Computed values

HSE06 on r2SCAN geometries predicts that an H atom (neighbours Zn at 1.75 Å (which has 4 O), In at 1.95 Å (5 O); nearest O at 2.62 and 2.65 Å) at interstitial H (charge -1; as H on metal; nearest metals Zn at 1.8 Å, In at 1.9 Å, Ga at 2.6 Å, Zn at 2.7 Å and Ga at 3.4 Å) in amorphous InGaZnO4 of low density (5.53 g/cm³) (remark: such values missed their lab check, which had only other elements; a learned potential made the glass; usually not the lowest form at this charge) has a quadrupolar coupling C_Q(²H) of 0.063 MHz and an asymmetry parameter of the nuclear quadrupole interaction of 0.09.